Hf2ZnAl3 (R-3m), (10-11) surface by PET-MAD, on structures that it relaxed and DFT didn't (remark: on the Hf side of (10−11), C next to Hf, H to Al and Hf) → energy of CH4's fragments side by side by a learned potential, which relaxed the structures -0.94 eV
NbBO4 (I41/amd), (101) surface by PET-MAD, on structures that it relaxed and DFT didn't (remark: on (101), C next to Nb, H to O) → energy of CH4's fragments side by side by a learned potential, which relaxed the structures 0.83 eV
Zr2Zn3Al (R-3m), (0001) surface by PET-MAD, on structures that it relaxed and DFT didn't (remark: on the Zr side of (0001), C next to Zr, H to Al and Zr) → energy of CH4's fragments side by side by a learned potential, which relaxed the structures -0.61 eV